Relaxed structures from a DFT study of the reaction CoCp(CO)2 → Co(C5H5)(CO)* + CO (neutral ligand's displacement) on α-cristobalite SiO2(101) with 4.9 single silanols per nm²

They can include metastable forms and reference structures, such as a clean host or a free molecule. Learned potentials proposed many of the starting structures, and made any amorphous part.

A slab (C6CoH21O65Si32), relaxed in r2SCAN+rVV10 with the first 40 atoms held:
125
Lattice="12.8567 0 0 -2.0524 12.6918 0 0 0 25" pbc="T T F"
H 7.08 2.814 6
H 3.353 5.987 6
H -0.375 9.16 6
H 8.755 12.333 6
H 1.73 0.184 6.474
H 10.859 3.357 6.474
H 7.132 6.53 6.474
H 3.405 9.703 6.474
O 5.86 1.102 7.332
O 2.133 4.275 7.332
O 11.262 7.448 7.332
O 7.535 10.621 7.332
Si 6.589 2.542 7.355
Si 2.862 5.715 7.355
Si -0.866 8.888 7.355
Si 8.264 12.061 7.355
Si 2.254 0.294 7.843
O 9.266 0.518 7.774
Si 11.383 3.467 7.843
O 5.539 3.691 7.774
Si 7.656 6.64 7.843
O 1.812 6.864 7.774
Si 3.929 9.813 7.843
O 10.942 10.037 7.774
O 0 2.816 7.898
O 9.129 5.989 7.898
O 5.402 9.162 7.898
O 1.675 12.335 7.898
Si 5.232 0.017 8.345
O 2.383 1.84 8.29
Si 1.505 3.19 8.345
O 11.512 5.013 8.29
Si 10.634 6.363 8.345
O 7.785 8.186 8.29
Si 6.907 9.536 8.345
O 4.058 11.358 8.29
O 7.806 2.577 8.414
O 4.078 5.75 8.414
O 0.351 8.923 8.414
O 9.48 12.096 8.414
Si 5.381 4.894 8.849
Si 9.101 1.718 8.852
O 10.407 2.669 8.865
O 6.68 5.852 8.862
Si 1.65 8.064 8.851
O 2.95 9.022 8.865
Si 10.778 11.24 8.858
O -0.77 12.188 8.865
O 5.232 0.641 9.834
O 1.549 3.817 9.827
O 10.661 7.007 9.824
O 6.936 10.181 9.822
O 8.862 1.145 10.343
O 5.214 4.317 10.346
O 1.461 7.472 10.344
O 10.574 10.697 10.367
O 0.099 2.138 11.23
O 9.254 5.308 11.238
O 5.457 8.53 11.222
Si 4.607 0.443 11.304
Si 0.883 3.553 11.269
Si 10.014 6.737 11.272
Si 6.264 9.933 11.262
O 1.794 11.702 11.357
O 3.602 1.652 11.65
O -0.15 4.757 11.579
O 8.983 7.928 11.628
O 5.254 11.145 11.605
Si 9.402 1.322 11.859
Si 5.711 4.55 11.87
Si 1.945 7.655 11.877
Si 11.054 10.882 11.906
O 10.871 0.682 11.988
O 7.174 3.924 12.126
O 3.427 7.068 12.114
O -0.321 10.257 12.075
O 5.837 6.121 12.224
O 9.539 2.881 12.259
O 2.042 9.224 12.262
O -1.681 12.432 12.341
O 5.798 0.48 12.398
Si 12.383 1.12 12.361
O 2.031 3.591 12.405
Si 8.727 4.271 12.376
O 11.186 6.76 12.39
Si 4.968 7.473 12.354
O 7.422 9.922 12.392
Si 1.212 10.597 12.38
Si -0.367 5.86 12.743
O 8.387 0.536 12.849
Si 3.385 2.795 12.789
O 4.65 3.804 12.827
O 0.912 6.853 12.829
Si 8.746 9.067 12.756
O 10.017 10.062 12.837
Si 5.038 12.268 12.753
O 12.483 1.901 13.775
O 8.956 4.949 13.839
O 5.174 8.149 13.824
O 1.41 11.184 13.915
O -0.717 5.119 14.146
O 3.131 2.158 14.249
H 9.858 4.899 14.185
H 6.069 8.094 14.183
H -0.917 8.355 14.227
O 8.402 8.373 14.189
H 2.321 11.326 14.214
O 4.641 11.55 14.162
H -0.385 4.219 14.263
H 8.811 7.523 14.385
H 5.033 10.691 14.354
H 0.056 1.455 14.528
H 3.868 1.841 14.773
H 1.637 8.333 15.081
C -0.552 8.775 15.149
Co 0.153 10.747 15.425
C 0.801 8.758 15.619
C -0.546 12.272 15.606
O 0.937 0.585 15.8
H 10.5 9.731 16.034
C -1.303 9.503 16.094
C 0.889 9.405 16.878
C -0.41 9.911 17.158
H 1.769 9.503 17.492
H -0.698 10.482 18.027
